Q: What does rigid-ion Morse (force field) give for Mg3ZnO4 (Cmmm)?
A: The mean atomic volume is 9.4 Å3/atom.

Q: What does r2SCAN give for monoclinic Li4Co3Sn5O16 (Cm, No. 8)?
A: The largest on-site spin moment is 3.020 Bohr magnetons.

Q: What does GFN1-xTB (tight binding) give for trigonal Sn2SiGe3 (P3m1, No. 156) ((0001) plane strained biaxially by -1.5%)?
A: The strain energy per atom is 4.401 meV atom⁻¹ and the mean in-plane stress σ∥ (positive = tensile) is -1.797 GPa.

Task: estimate the PBEsol result for a two-dimensional structure of Mo3S5Te (+2% in-plane biaxial strain).
Answer: average nearest-neighbor distance 2.438 Å, vertical distance between the top and bottom atoms 3.449 Å, minimum first-shell coordination distance d_min of Te 2.708 Å and longest Te–neighbour distance in the first coordination sphere 2.708 Å

Q: What does LDA give for orthorhombic SnO2 (C2221, No. 20)?
A: The minimum optical phonon frequency ω_min at the Γ point (imaginary modes negative) is -61.42 cm^-1.

Q: What does LDA give for orthorhombic TiV2NbO8 (Cmmm, No. 65)?
A: The magnetic moment is 0.25 μ_B/atom.

Q: What does PBE give for hexagonal ordered Hf0.5Ti0.5N (P-6m2, No. 187)?
A: The density of electronic states g(E) within roughly 0.2 eV on either side of the Fermi level is 0.282 states/eV per atom and the average vF is 3.999 10⁵ m/s.

Task: estimate the MACE-MPA-0 (machine-learned potential) result for orthorhombic HfGeO4 (Cmmm, No. 65).
Answer: K0 195 GPa
Experimentally, HfGeO4 (I41/a) has a bulk modulus of 242 GPa.

Q: What does PBEsol give for rhombohedral TaNb2MoCo8 (R3m, No. 160) ((0001) plane strained biaxially by -2%)?
A: The density of electronic states g(E) within roughly 0.4 eV on either side of the Fermi level is 1.482 states/eV per atom, the strain energy per atom is 17.13 meV atom⁻¹ and the mean in-plane stress σ∥ (positive = tensile) is -11.07 GPa.

Task: estimate the PBEsol result for tetragonal NbTi2MoN4 (P4/mmm, No. 123).
Answer: cell length a 3.028 Å, lattice constant c 8.536 Å, theoretical density 7.228 g cm⁻³, average nearest-neighbor distance 2.115 Å, minimum first-shell coordination distance d_min of Ti 2.083 Å and longest Ti–neighbour distance in the first coordination sphere 2.185 Å

Task: estimate the PET-MAD-S 1.6 (machine-learned potential) result for Li2Ag2SeTe (P4mm) (remark: without LO-TO splitting).
Answer: top zone-centre optical mode 283 cm^-1

Q: What does PBE give for cubic CaTiO3?
A: The theoretical lowest direct bandgap is 2.393 eV.
Experiment gives CaTiO3 (orthorhombic perovskite, Pnma) a smallest direct gap of 3.5 eV (Gamma-Gamma, approximate).

Task: estimate the PBEsol0 result for trigonal LaBiGa2O6 (P-3m1, No. 164).
Answer: theoretical band gap 4.01 eV

Task: estimate the PBEsol result for monoclinic HfZr5N6 (C2/m, No. 12) (+0.5% [010] uniaxial strain).
Answer: density of electronic states g(E) within roughly 0.4 eV on either side of the Fermi level 0.319 states/eV per atom, strain energy per atom 0.293 meV atom⁻¹ and uniaxial tensile stress (negative in compression) 1.816 GPa

Task: estimate the SevenNet-l3i5 (machine-learned potential) result for BiRuFe2O6 (R3).
Answer: minimum optical phonon frequency ω_min at the Γ point (imaginary modes negative) 98.01 cm^-1

Task: estimate the vdW-DF-C09 result for monoclinic CsNiAs2Te7 (C2, No. 5) (remark: doubtful: it includes the strain energy of another functional's geometry).
Answer: enthalpy of formation 0.00 eV per atom

Q: What does PBE give for orthorhombic Al5B2P7 (Imm2, No. 44) ((001) plane strained biaxially by +3%)?
A: The electron band mass is 0.38 m_0.

Task: estimate the SevenNet-0 (machine-learned potential) result for trigonal PdPtAsI (P3m1, No. 156) (remark: without LO-TO splitting).
Answer: top zone-centre optical mode 170 cm^-1

Task: estimate the SevenNet-0 (machine-learned potential) result for tetragonal ordered Ba2Hf0.5Zr0.5NbO6 (P4/mmm, No. 123).
Answer: mean atomic volume 14.8 Å3/atom

Task: estimate the LDA result for CdS (F-43m) (on the lattice of CdSe).
Answer: K0 38 GPa
In experiments on unstrained CdS (wurtzite, P63mc), the bulk modulus is 62 GPa (298 K).

Task: estimate the PET-OMAD-S (machine-learned potential) result for hexagonal Y2NF2Br (P-6m2, No. 187).
Answer: mean atomic volume 17.3 Å3/atom

Q: What does PBE give for rhombohedral ordered Mg0.5Zn0.5GeO3 (R3, No. 146) (remark: doubtful: it includes the strain energy of another functional's geometry)?
A: The enthalpy of formation is -1.82 eV per atom.

Task: estimate the LDA result for SiO2 (Fddd).
Answer: theoretical band gap 5.48 eV
In experiments on SiO2 (phase not stated), the band gap is 9.0 eV (300 K).

Q: What does MACE-MPA-0 (machine-learned potential) give for D03 Ni3Sb?
A: The energy relative to the Pmmn phase is 43.41 meV atom⁻¹.